Calculated properties

compound; symmetry; system; method; result
BaS; Pm-3m; -; DFT (r2SCAN); net magnetization 0.00 Bohr magnetons per atom
Ra2TiTcO6; #38; -; r2SCAN+rVV10; average volume per atom 13.5 Å³ per atom
BiAuTe2; #156; -; r2SCAN+rVV10; "ρ 8.64 g/cm3; decomposition energy ΔEd (compound minus competing phases) 102 meV atom⁻¹; energy of cohesion 2.93 eV atom⁻¹"
TaCr2B4P; #187; -; DFT (r2SCAN); net magnetization 0.00 Bohr magnetons per atom
Y5Mg3H8; #123; -; DFT (r2SCAN); E_form -0.61 eV atom⁻¹
TaWC2; #194; -; r2SCAN+rVV10; "ρ 14.77 g/cm3; decomposition energy ΔEd (compound minus competing phases) 231 meV atom⁻¹; energy of cohesion 8.27 eV atom⁻¹; density of states at the Fermi level 0.32 per eV per atom"
InGaO3; #161; nonmagnetic calculation; r2SCAN+U; E_form -2.02 eV atom⁻¹
vacancy-ordered double perovskite Cs2ZrI6; -; -; DFT (PBE); average volume per atom 48.2 Å³ per atom